DFT results

CsCuF4 in No. 140 / HSE06 / calculated E_gap: 4.1 eV
Hf2Ru2Rh4B in No. 139 / r²SCAN / volume: 14 Å3/atom
MnAuGa in No. 189 / r²SCAN / crystallographic density Dx: 10.74 g/cc / energy above the convex hull of competing phases: 3 meV atom⁻¹ / cohesion energy: 3.44 eV atom⁻¹ / density of states at the Fermi level: 0.24 per eV per atom
NaLuF4 in No. 1 / r²SCAN / crystallographic density Dx: 6.56 g/cc / cohesion energy: 5.44 eV atom⁻¹
Ti3Cu2As4 in P-3m1 / r²SCAN / net magnetization: 0.0 μB per atom
Cs2Hf2O5 in No. 12 / DD-r2SCANH with spin-orbit coupling / calculated E_gap: 6.9 eV
ordered PdSe0.5S1.5 in No. 1 / r2SCAN+rVV10 / volume: 20 Å3/atom
Na3Fe2S4 in No. 23 / r²SCAN / E_f: -1.0 eV atom⁻¹